{"compound": "hexagonal Ti3Ir2NiAl3", "space_group": "No. 189", "system": "(0001) plane strained biaxially by +4.5%, remaining dimensions unchanged", "method": "r²SCAN", "DOS near EF (about ±0.2 eV) [states/eV per atom]": 0.314, "elastic strain energy [meV/atom]": 74.03, "mean in-plane stress σ∥ (positive = tensile) [GPa]": 16.07}